## O6Sr2TiZr (#123), ordered P4/mmm structure with 67% unlike-atom pairs
DFT (PBEsol) results
density: 5.285 g/cm^3
average distance from each atom to its closest neighbor: 2.138 angstrom

## rock-salt TeZn
DFT (PBEsol) results
density: 7.061 g/cm^3
average distance from each atom to its closest neighbor: 2.831 angstrom
lattice parameter a: 5.662 angstrom
average Zn-site bond length (6 nearest neighbors): 2.831 angstrom
measured: TeZn (F-43m): density 5.636 g/cm³ (300 K)

## GaInLa2O6 (#148)
DFT (PBE) results
density: 6.971 g/cm^3
average distance from each atom to its closest neighbor: 2.103 angstrom
lattice parameter a: 5.788 angstrom
length of lattice vector c: 13.75 angstrom
average In-site bond length (6 nearest neighbors): 2.169 angstrom

## InScAlAs3 (Imm2)
DFT (PBEsol) results
density: 4.340 g/cm^3
average distance from each atom to its closest neighbor: 2.549 angstrom
lattice parameter a: 4.164 angstrom
b-axis lattice constant: 4.195 angstrom
length of lattice vector c: 18.03 angstrom
average Sc-site bond length (4 nearest neighbors): 2.614 angstrom

## CoPdSi2 (#26)
DFT-LDA results
density: 7.260 g/cm^3
average distance from each atom to its closest neighbor: 2.287 angstrom
lattice parameter a: 3.211 angstrom
b-axis lattice constant: 5.951 angstrom
length of lattice vector c: 5.303 angstrom
average Co-site bond length (10 nearest neighbors): 2.480 angstrom

## TaCo7 (P4/mmm)
DFT (PBEsol) results
density: 11.11 g/cm^3
average distance from each atom to its closest neighbor: 2.447 angstrom
lattice parameter a: 3.540 angstrom
length of lattice vector c: 7.078 angstrom
average Ta-site bond length (12 nearest neighbors): 2.554 angstrom

## NbReS2Te2 (#187)
PBE+D3(BJ) results
density: 7.862 g/cm^3
average distance from each atom to its closest neighbor: 2.595 angstrom
lattice parameter a: 3.373 angstrom
length of lattice vector c: 12.83 angstrom
average Nb-site bond length (6 nearest neighbors): 2.778 angstrom

## AlBi2FeO6 (#146)
DFT (PBE) results
density: 8.077 g/cm^3
average distance from each atom to its closest neighbor: 2.005 angstrom
lattice parameter a: 5.540 angstrom
length of lattice vector c: 13.85 angstrom
average Al-site bond length (6 nearest neighbors): 1.953 angstrom

## NaBaTiBiO6 (F-43m), -1% uniaxial strain along [001]
DFT (PBE) results
density: 6.257 g/cm^3
average distance from each atom to its closest neighbor: 2.167 angstrom
shortest O–neighbor distance in the first coordination shell: 1.955 angstrom
maximum first-shell bond length around oxygen: 2.113 angstrom
mean lateral strain ε_lat: 0.219 %

## C7Si (#215), -1% biaxial strain parallel to (001)
DFT (PBE) results
density: 3.418 g/cm^3
average distance from each atom to its closest neighbor: 1.625 angstrom
shortest Si–neighbor distance in the first coordination shell: 1.756 angstrom
maximum first-shell bond length around silicon: 1.756 angstrom
strain along the (001) plane normal: 0.414 %

## beta-quartz GeO2
DFT (PBE) results
density: 3.390 g/cm^3
lattice parameter a: 5.449 angstrom
length of lattice vector c: 5.979 angstrom
measured: GeO2 (phase not stated): density 4.228 g/cm³ (298 K)

## CN4Ta2Zr3 (#38)
DFT (PBEsol) results
density: 10.04 g/cm^3
average distance from each atom to its closest neighbor: 2.245 angstrom
lattice parameter a: 2.879 angstrom
b-axis lattice constant: 3.046 angstrom
length of lattice vector c: 26.53 angstrom
average Zr-site bond length (6 nearest neighbors): 2.304 angstrom

## tetragonal H2Mg
DFT (PBE) results
density: 1.430 g/cm^3
average distance from each atom to its closest neighbor: 1.940 angstrom
lattice parameter a: 4.508 angstrom
length of lattice vector c: 3.008 angstrom
average H-site bond length (3 nearest neighbors): 1.949 angstrom
measured: density 1.45 g/cm³, a = 4.501, c = 3.01 Å (α, rutile)

## AsGaInSb (#160)
DFT-LDA results
density: 5.729 g/cm^3
average distance from each atom to its closest neighbor: 2.580 angstrom
lattice parameter a: 4.262 angstrom
length of lattice vector c: 21.07 angstrom
average In-site bond length (4 nearest neighbors): 2.678 angstrom

## AlGaN3Sc (#9)
DFT (PBEsol) results
density: 4.283 g/cm^3
average distance from each atom to its closest neighbor: 1.932 angstrom
lattice parameter a: 9.865 angstrom
b-axis lattice constant: 5.687 angstrom
length of lattice vector c: 5.078 angstrom
angle between the a and c axes of the conventional cell: 90.08 deg

## FeMnPt2 (#119)
DFT (PBE) results
remark: not the ground state
density: 14.37 g/cm^3
average distance from each atom to its closest neighbor: 2.685 angstrom
lattice parameter a: 3.798 angstrom
length of lattice vector c: 8.031 angstrom
average Pt-site bond length (12 nearest neighbors): 2.737 angstrom